DFT results

With transition-state theory on rev-vdW-DF2//r2SCAN+rVV10 (no better than guessing on published processes), we obtain for the initial uptake of MoCl5 after the inhibitor pyridine (100 Pa; a layer with a one-molecule gap in each cell wherever it stays) on pair of bare Mo(110) and, as its reference, amorphous HfO<sub>2</sub> with 6.7 OH/nm² (precursor supplied at 10 Pa) (remark: this method missed its lab check on sticking probabilities; first steps on ideal surfaces, not a film's selectivity; one patch of a glass that a learned potential made; the limits are for a further step that takes 1 s or no time; this approach missed its lab check on selectivity; uptake on HfO2 may be too high; uptake on Mo(110) may be too high) a lower bound on the uptake rate on Mo(110) relative to that on HfO<sub>2</sub> at 550 °C, as log10 of -3.0 and an upper limit of log10 of the uptake rate on Mo(110) over that on HfO<sub>2</sub> at 550 °C of 0.0.